{"formula": "elementary step NH3* ⟶ NH2* + H* on a Ru(10-15) surface precovered with 2,3-dimethylbutadiene at 1.2 nm⁻²", "case": "1.69 nm² cell, dmbd: 2,3-dimethylbutadiene", "xc": "RPBE//rev-vdW-DF2", "remark": "the clean surface's cell may differ in width", "ΔE_TS relative to the clean surface (gas-phase reference for both) [eV]": 0.06}
{"formula": "reaction chd* → cyclo[CH2CHCHCHCHCH]* + H* on Ir(111) precovered with 3.1 acac per nm²", "case": "1.61 nm² cell, acac: acetylacetonate, chd: 1,3-cyclohexadiene", "xc": "r2SCAN+rVV10//rev-vdW-DF2", "remark": "the same calculation in rev-vdW-DF2 missed its lab check on clean surfaces' barriers; the layer has a lower arrangement that the search missed; the layer rearranges into a higher form than its reference, and a lower one may exist; the search may have missed a lower arrangement of the layer; it binds differently on the clean surface; the clean surface's cell may differ in width", "ΔE_TS relative to the clean surface (gas-phase reference for both) [eV]": 2.60}
{"formula": "HCOOH(ads) → CHOH(ads) + O(ads) on MeCp-covered Rh(211) (1.7 MeCp/nm²)", "case": "slab cell with a surface area of 1.78 nm²", "xc": "optB88-vdW//rev-vdW-DF2", "remark": "the same calculation in rev-vdW-DF2 missed its lab check on clean surfaces' barriers; the layer has a lower arrangement that the search missed; the clean surface's cell may differ in width", "ΔE_TS relative to the clean surface (gas-phase reference for both) [eV]": -0.11}
{"formula": "decomposition of AlI3* to AlI2* + I* over Al/Sc-terminated Al3Sc(111) in the presence of coadsorbed N(CH3)2 (4.3 nm⁻²)", "case": "slab cell with a surface area of 1.16 nm²", "xc": "RPBE//rev-vdW-DF2", "remark": "the layer rearranges into a higher form than its reference, and a lower one may exist; it binds differently on the clean surface", "ΔE_TS relative to the clean surface (gas-phase reference for both) [eV]": 2.59}
{"formula": "surface reaction Nb(CH3)* ⟶ Nb* + CH3* over Si-terminated NbSi2 (10-12) bearing 9.8 Si per nm² of precoverage", "case": "slab cell with a surface area of 1.53 nm²", "xc": "rev-vdW-DF2", "remark": "this method missed its lab check on clean surfaces' barriers; the surface itself rearranges; the clean surface's value is doubtful", "ΔE_TS relative to the clean surface (gas-phase reference for both) [eV]": -0.74}
{"formula": "TiBr4* + H* → TiBr3* + HBr* on Al3Ti(110) (Al termination, precovered with 17.1 H per nm²)", "case": "slab cell with a surface area of 1.4 nm²", "xc": "RPBE//rev-vdW-DF2", "remark": "the barrier may be too high, as the path starts above the reactants' lowest state; the layer rearranges into a higher form than its reference, and a lower one may exist; the search may have missed a lower arrangement of the layer; it binds differently on the clean surface; the clean surface's value is doubtful", "ΔE_TS relative to the clean surface (gas-phase reference for both) [eV]": 2.14}
{"formula": "Si2H6* → SiH3SiH2* + H* step on a NiSi(111) slab with Ni/Si termination and 0.6 iPr-dad per nm² already adsorbed", "case": "1.54 nm² cell, iPr-dad: 1,4-diisopropyl-1,4-diazabutadiene", "xc": "optB88-vdW//rev-vdW-DF2", "remark": "the same calculation in rev-vdW-DF2 missed its lab check on clean surfaces' barriers; the clean surface's value is doubtful; the clean surface's cell may differ in width", "ΔE_TS relative to the clean surface (gas-phase reference for both) [eV]": 0.03}
{"formula": "SiH4(ads) → SiH3(ads) + H(ads) on Mo3Si(110) (Si termination, F precoverage 17.7 nm⁻²)", "case": "slab cell with a surface area of 1.35 nm²", "xc": "RPBE//rev-vdW-DF2", "remark": "the barrier may be too high, as the path starts above the reactants' lowest state; the surface itself rearranges; the layer rearranges into a higher form than its reference, and a lower one may exist; it binds differently on the clean surface", "ΔE_TS relative to the clean surface (gas-phase reference for both) [eV]": 3.71}
{"formula": "the reaction SiH4* → SiH3* + H* on Si-terminated PtSi(011) (axes b < a < c) precovered with 3.8 CH3 per nm²", "case": "1.58 nm² cell", "xc": "r2SCAN+rVV10//rev-vdW-DF2", "remark": "the same calculation in rev-vdW-DF2 missed its lab check on clean surfaces' barriers; it binds differently on the clean surface", "ΔE_TS relative to the clean surface (gas-phase reference for both) [eV]": 0.12}
{"formula": "WOCl4* dissociation into WCl4* and O* on the Si-terminated (112) surface of tetragonal WSi2 with 7.2 preadsorbed H atoms per nm²", "case": "slab cell with a surface area of 1.24 nm²", "xc": "RPBE//rev-vdW-DF2", "remark": "the layer rearranges into a higher form than its reference, and a lower one may exist; the clean surface was searched harder than the layer; DFT didn't follow the whole path; it binds differently on the clean surface", "ΔE_TS relative to the clean surface (gas-phase reference for both) [eV]": 0.94}
{"formula": "SiH3N(CH3)2(ads) → N(CH3)2(ads) + SiH3(ads) on the Si-terminated (10-12) surface of TaSi2 at a CH3O precoverage of 7.9 nm⁻²", "case": "slab cell with a surface area of 1.53 nm²", "xc": "rev-vdW-DF2", "remark": "this method missed its lab check on clean surfaces' barriers; the layer has a lower arrangement that the search missed; the surface itself rearranges; counts from the reactant's rearranged layer; the top may be too high, as its layer is in a higher form than the reactant's; the search may have missed a lower arrangement of the layer; may include a further rebuilding of the surface; only an estimate, as no saddle converged; it binds differently on the clean surface", "ΔE_TS relative to the clean surface (gas-phase reference for both) [eV]": 2.34}
{"formula": "reaction Ti(N(CH3)2)3(Cp)* → Ti(cyclo[CCHCHCHCH])(N(CH3)2)3* + H* on Si-terminated C54-TiSi2(111) precovered with 8.8 Cl per nm²", "case": "slab cell with a surface area of 1.82 nm²", "xc": "RPBE//rev-vdW-DF2", "remark": "the surface itself rearranges; counts from the reactant's rearranged layer; the top may be too high, as its layer is in a higher form than the reactant's; may include a further rebuilding of the surface; the clean surface was searched harder than the layer; it binds differently on the clean surface", "ΔE_TS relative to the clean surface (gas-phase reference for both) [eV]": 2.01}
{"formula": "the reaction (CH3)2NNH2* → N(CH3)2* + NH2* on Mo(110) precovered with 2.9 (CH3)3CN per nm²", "case": "1.75 nm² cell", "xc": "rev-vdW-DF2", "remark": "this method missed its lab check on clean surfaces' barriers; the clean surface's cell may differ in width", "ΔE_TS relative to the clean surface (gas-phase reference for both) [eV]": 1.28}
{"formula": "SiH3Cl* → SiH2Cl* + H* step on a CoSi(100) slab with Co/Si termination and 0.6 iPr-dad per nm² already adsorbed", "case": "1.56 nm² cell, iPr-dad: 1,4-diisopropyl-1,4-diazabutadiene", "xc": "RPBE//rev-vdW-DF2", "remark": "the clean surface's value is doubtful; the clean surface's cell may differ in width", "ΔE_TS relative to the clean surface (gas-phase reference for both) [eV]": -0.04}
{"formula": "decomposition of SiH3CH3* to SiH2CH3* + H* on Ru/Si-terminated RuSi(110) in the CsCl structure type, preloaded with 14.4 Si/nm²", "case": "slab cell with a surface area of 0.97 nm²", "xc": "r2SCAN+rVV10//rev-vdW-DF2", "remark": "the same calculation in rev-vdW-DF2 missed its lab check on clean surfaces' barriers; it binds differently on the clean surface", "ΔE_TS relative to the clean surface (gas-phase reference for both) [eV]": 1.87}
{"formula": "Al(CH3)3I(ads) → Al(CH3)3(ads) + I(ads) on Al3Ta(110) (Al termination, C precoverage 8.6 nm⁻²)", "case": "slab cell with a surface area of 1.4 nm²", "xc": "RPBE//rev-vdW-DF2", "remark": "the layer has a lower arrangement that the search missed; the surface itself rearranges; counts from the reactant's rearranged layer; may include a further rebuilding of the surface; the saddle is mainly another motion than the bond's breaking; the clean surface's value is doubtful", "ΔE_TS relative to the clean surface (gas-phase reference for both) [eV]": -0.68}
{"formula": "NiCl2(ads) → NiCl(ads) + Cl(ads) on NiSi2(111) (Si termination, I precoverage 6.1 nm⁻²)", "case": "slab cell with a surface area of 1.15 nm²", "xc": "r2SCAN+rVV10//rev-vdW-DF2", "remark": "the same calculation in rev-vdW-DF2 missed its lab check on clean surfaces' barriers; further bonds break past the saddle", "ΔE_TS relative to the clean surface (gas-phase reference for both) [eV]": 0.16}
{"formula": "reaction SiHCl3* → SiHCl2* + Cl* on Si-terminated MnP-type RhSi(011) (axes b < a < c) precovered with 3.8 CH2CHCH2 per nm²", "case": "slab cell with a surface area of 1.58 nm²", "xc": "optB88-vdW//rev-vdW-DF2", "remark": "the same calculation in rev-vdW-DF2 missed its lab check on clean surfaces' barriers; the layer has a lower arrangement that the search missed; the layer rearranges into a higher form than its reference, and a lower one may exist; the clean surface's value is doubtful; the saddle is mainly another motion than the bond's breaking; it binds differently on the clean surface; further bonds break past the saddle", "ΔE_TS relative to the clean surface (gas-phase reference for both) [eV]": 0.15}
{"formula": "reaction SiH3CH3* → SiH2CH3* + H* on Si-terminated CoSi2(111) precovered with 2.7 Me-amd per nm²", "case": "1.49 nm² cell, Me-amd: N,N'-dimethylacetamidinate", "xc": "r2SCAN+rVV10//rev-vdW-DF2", "remark": "the same calculation in rev-vdW-DF2 missed its lab check on clean surfaces' barriers; the layer has a lower arrangement that the search missed; counts from the reactant's rearranged layer; the top may be too high, as its layer is in a higher form than the reactant's; the clean surface's cell may differ in width; it binds differently on the clean surface", "ΔE_TS relative to the clean surface (gas-phase reference for both) [eV]": 0.18}
{"formula": "the reaction SiH3CH3* → SiH2CH3* + H* on Si-terminated IrSi(011) (axes b < a < c) precovered with 8.9 CH3 per nm²", "case": "1.57 nm² cell", "xc": "rev-vdW-DF2", "remark": "this method missed its lab check on clean surfaces' barriers; the layer has a lower arrangement that the search missed; counts from the reactant's rearranged layer; the top may be too high, as its layer is in a higher form than the reactant's; the clean surface's value is doubtful", "ΔE_TS relative to the clean surface (gas-phase reference for both) [eV]": 2.15}
{"formula": "reaction Cu(P(CH3)3)(acac)* → Cu(P(CH3)3)* + acac* on Al-terminated θ-CuAl2(001) precovered with 1.6 acac per nm²", "case": "1.83 nm² cell, acac: acetylacetonate", "xc": "rev-vdW-DF2", "remark": "this method missed its lab check on clean surfaces' barriers; the layer rearranges into a higher form than its reference, and a lower one may exist; only an estimate, as no saddle converged; the clean surface's value is doubtful", "ΔE_TS relative to the clean surface (gas-phase reference for both) [eV]": 0.05}
{"formula": "reaction TiBr4* → TiBr3* + Br* on Al-terminated γ-TiAl(110) precovered with 6.6 C2H5 per nm²", "case": "slab cell with a surface area of 1.37 nm²", "xc": "RPBE//rev-vdW-DF2", "remark": "the barrier may be too high, as the path starts above the reactants' lowest state; the surface itself rearranges; may include the slab's own magnetism; the layer rearranges into a higher form than its reference, and a lower one may exist; may include a further rebuilding of the surface; it binds differently on the clean surface", "ΔE_TS relative to the clean surface (gas-phase reference for both) [eV]": 4.10}
{"formula": "surface reaction RhCl(CO)2(ads) → RhCl(CO)(ads) + CO(ads) on Al/Rh-terminated RhAl(110) with preadsorbed Rh at a coverage of 15.8 nm⁻²", "case": "slab cell with a surface area of 1.01 nm²", "xc": "r2SCAN+rVV10//rev-vdW-DF2", "remark": "the same calculation in rev-vdW-DF2 missed its lab check on clean surfaces' barriers; the surface itself rearranges; the clean surface's value is doubtful", "ΔE_TS relative to the clean surface (gas-phase reference for both) [eV]": -0.83}
{"formula": "Ni(iPr-amd)2* → Ni(CH3CH(CH2)NC(CH3)NCH(CH3)CH3)(iPr-amd)* + H* on Al/Ni-terminated NiAl(110) at a CH3CH(CH2)CH3 precoverage of 1.8 nm⁻²", "case": "1.64 nm² cell, iPr-amd: N,N'-diisopropylacetamidinate", "xc": "rev-vdW-DF2", "remark": "this method missed its lab check on clean surfaces' barriers; the clean surface was searched harder than the layer; it binds differently on the clean surface", "ΔE_TS relative to the clean surface (gas-phase reference for both) [eV]": 0.39}